Crystal & Symmetry & System & Method & Remark & Result \\
\hline
Ca$_2$YBiO$_6$ & R3 & electron carriers & r²SCAN + SOC & - & thermoelectric power at room temperature and a carrier density of 1e+18 cm⁻³ -464 uV/K; thermoelectric power at room temperature and a carrier density of 1e+19 cm⁻³ -272 uV/K; thermoelectric power at room temperature and a carrier density of 1e+20 cm⁻³ -137 uV/K; thermoelectric power at room temperature and a carrier density of 1e+21 cm⁻³ -70 uV/K \\
HfSnSi$_2$O$_7$ & C2 & electron carriers & HSE06 + SOC & - & thermoelectric power at room temperature and a carrier density of 1e+18 cm⁻³ -533 uV/K; thermoelectric power at room temperature and a carrier density of 1e+19 cm⁻³ -336 uV/K; thermoelectric power at room temperature and a carrier density of 1e+20 cm⁻³ -154 uV/K; thermoelectric power at room temperature and a carrier density of 1e+21 cm⁻³ -43 uV/K \\
Ba$_2$ScSbO$_6$ & Fm$\bar{3}$m & electron carriers & HSE06 + SOC & - & thermoelectric power at room temperature and a carrier density of 1e+18 cm⁻³ -516 uV/K; thermoelectric power at room temperature and a carrier density of 1e+19 cm⁻³ -320 uV/K; thermoelectric power at room temperature and a carrier density of 1e+20 cm⁻³ -141 uV/K; thermoelectric power at room temperature and a carrier density of 1e+21 cm⁻³ -41 uV/K \\
Sr$_8$P$_5$F & I$\bar{4}$ & free holes & r²SCAN + SOC & - & thermoelectric power at room temperature and a carrier density of 1e+18 cm⁻³ 546 uV/K; thermoelectric power at room temperature and a carrier density of 1e+19 cm⁻³ 351 uV/K; thermoelectric power at room temperature and a carrier density of 1e+20 cm⁻³ 171 uV/K; thermoelectric power at room temperature and a carrier density of 1e+21 cm⁻³ 46 uV/K \\
ordered Mg$_{0.25}$Hg$_{0.25}$Cd$_{0.5}$Se & I$\bar{4}$2m & electron carriers & r²SCAN + SOC & - & thermoelectric power at room temperature and a carrier density of 1e+18 cm⁻³ -225 uV/K; thermoelectric power at room temperature and a carrier density of 1e+19 cm⁻³ -78 uV/K; thermoelectric power at room temperature and a carrier density of 1e+20 cm⁻³ -23 uV/K \\
Bi$_6$WO$_{12}$ & R$\bar{3}$ & free holes & r²SCAN + SOC & - & thermoelectric power at room temperature and a carrier density of 1e+18 cm⁻³ 540 uV/K; thermoelectric power at room temperature and a carrier density of 1e+19 cm⁻³ 344 uV/K; thermoelectric power at room temperature and a carrier density of 1e+20 cm⁻³ 167 uV/K; thermoelectric power at room temperature and a carrier density of 1e+21 cm⁻³ 66 uV/K \\
DyIrSi$_3$ & I4mm & electron carriers & r²SCAN + SOC & The undoped crystal's own electrons and holes change the coefficient by 10 μV/K or more up to 10²¹ per cm³ at 300 K, up to 10²¹ at 600 K and up to 10²¹ at 900 K, and the second set's often at heavier doping and lower temperature too. Those values, of which some even have their sign reversed, hang on the overlap, and on giving electrons and holes the same relaxation time. In the DFT code and without spin-orbit coupling, HSE06 gives these bands no gap & thermoelectric power at room temperature and a carrier density of 1e+18 cm⁻³ 2 uV/K; thermoelectric power at room temperature and a carrier density of 1e+19 cm⁻³ 2 uV/K; thermoelectric power at room temperature and a carrier density of 1e+20 cm⁻³ 2 uV/K; thermoelectric power at room temperature and a carrier density of 1e+21 cm⁻³ 0 uV/K \\
L12 scandium trialuminide & - & free holes & HSE06 + SOC & - & thermoelectric power at room temperature and a carrier density of 1e+18 cm⁻³ 1 uV/K; thermoelectric power at room temperature and a carrier density of 1e+19 cm⁻³ 1 uV/K; thermoelectric power at room temperature and a carrier density of 1e+20 cm⁻³ 1 uV/K; thermoelectric power at room temperature and a carrier density of 1e+21 cm⁻³ 0 uV/K \\